At the DFT (LDA) level, Sc5In3 (Cmmm) (remark: doubtful: it includes the strain energy of another functional's geometry) shows a structural energy difference relative to the P4/mmm form of -7.10 meV per atom.

According to DFT-PBEsol, CaPbSn2O6 (Fm-3m) has a structural energy difference relative to the P4/mmm form of 3.51 meV per atom.

At the vdW-DF3-opt2 level, RuCuZn2 (R-3m) (remark: doubtful: it includes the strain energy of another functional's geometry) shows a structural energy difference relative to the P4/mmm form of 115.3 meV per atom.

According to RPA@r²SCAN, MgPd2Ag (Fm-3m) has a structural energy difference relative to the P4/mmm form of 10.36 meV per atom.

According to hybrid DFT (HSE06), ThPb (Pm-3m) (remark: doubtful: it includes the strain energy of another functional's geometry) has a structural energy difference relative to the P4/mmm form of 136.0 meV per atom.

According to hybrid DFT (HSE06), ErZrCo2 (Amm2) (remark: doubtful: it includes the strain energy of another functional's geometry) has a structural energy difference relative to the P4/mmm form of 398.2 meV per atom.

At the rSCAN level, FeAu (Pm-3m) (remark: not the ground state; doubtful: it includes the strain energy of another functional's geometry) shows a structural energy difference relative to the P4/mmm form of 123.7 meV per atom.

At the r²SCAN+rVV10 level, Pb2HfNbO6 (I4mm) (remark: doubtful: it includes the strain energy of another functional's geometry) shows a structural energy difference relative to the P4/mmm form of 2.41 meV per atom.

At the optB88-vdW level, Au2CoSn (F-43m) (remark: doubtful: it includes the strain energy of another functional's geometry) shows a structural energy difference relative to the P4/mmm form of -27.40 meV per atom.

According to SCAN, Ba2SnTiO6 (P4/mmm) (started as Pmm2) has a structural energy difference relative to the P4/mmm form of 0.00 meV per atom.

According to RPA@PBEsol, TiAg (R-3m) (remark: doubtful: it includes the strain energy of another functional's geometry) has a structural energy difference relative to the P4/mmm form of 65.98 meV per atom.

According to HSE12, Y2ZnIn (Fm-3m) (remark: doubtful: it includes the strain energy of another functional's geometry) has a structural energy difference relative to the P4/mmm form of 9.67 meV per atom.

According to SevenNet-l3i5 (machine-learned potential), LiBi (Pm-3m) has a structural energy difference relative to the P4/mmm form of 18.17 meV per atom.

According to MEAM (force field), CrCo (R-3m) has a structural energy difference relative to the P4/mmm form of -23.42 meV per atom.

At the DFT (LDA) level, Pb2STe (C2/m) shows a structural energy difference relative to the P4/mmm form of -60.14 meV per atom.

At the vdW-DF-cx level, Mo3Pt5 (Cmmm) (remark: doubtful: it includes the strain energy of another functional's geometry) shows a structural energy difference relative to the P4/mmm form of 108.5 meV per atom.